Simulation summary

LaFe2SiP (space group I4mm) by vdW-DF2 -> E_f -0.66 eV/atom
NaLi5H4At2 (space group No. 21) by r2SCAN -> atomic volume 16.1 Å³/atom
TiWCoCu (space group Pmmm) by r2SCAN -> E_f 0.12 eV/atom
SrPdCu4 (space group No. 187) by HISS+SOC -> N(E) within ~0.2 eV of E_F 0.255 states/eV per atom
Rb2KAt3 (space group No. 164) by PET-MAD-S 1.6 (machine-learned potential) -> second-order elastic constant C44 6.81 GPa, Hill-averaged Poisson ratio 0.377, polycrystalline P-wave velocity 1.691 km/s, v_t (polycrystal) 0.752 km/s, Debye temperature Θ_D from the average sound velocity 66.50 K
Ta2Pt3 (space group I4/mmm) by HSE06 -> atomic volume 15.9 Å³/atom
zinc-blende PbS by PET-OMAD-S (machine-learned potential) -> highest zone-center phonon frequency of the computed cell 215.2 cm⁻¹
Zr4Nb4SiGe3 (space group No. 107) by r2SCAN+SOC -> E_f -0.78 eV/atom
GaB2P3 (space group No. 156), (0001) plane strained biaxially by -1.6% by WC (remark: doubtful: the k-mesh, or the interpolation on it, may be too coarse) -> average of the two in-plane principal stresses (tension taken as positive) -3.541 GPa
MoPd4 (space group R-3m) by TM -> N(E) within ~0.2 eV of E_F 1.306 states/eV per atom
Ru3TiAl2 (space group P-3m1) by r2SCAN -> calculated bandgap 0.00 eV
SrPtPb3 (space group No. 107), under an applied pressure of 5 GPa by rev-vdW-DF2 -> N(E) within ~0.2 eV of E_F 0.321 states/eV per atom
BiAsO4 (space group No. 88), (110) plane strained biaxially by -1.5% by PBEsol (remark: without LO-TO splitting) -> highest phonon wavenumber at q = 0 (without LO–TO splitting) 785 cm⁻¹
In2GaP3 (space group No. 119), under an applied pressure of 4 GPa by r2SCANh -> calculated bandgap 2.02 eV
La2TeSeHF (space group No. 44) by r2SCAN -> E_f -2.40 eV/atom
Cd3Hg2Zn2Te7 (space group No. 160) by Stillinger-Weber (force field) -> shear modulus (VRH average) 18.34 GPa, Young's modulus (Voigt–Reuss–Hill average) 48.58 GPa, second-order elastic constant C11 76.14 GPa, second-order elastic constant C12 34.77 GPa, second-order elastic constant C13 30.34 GPa, second-order elastic constant C33 71.49 GPa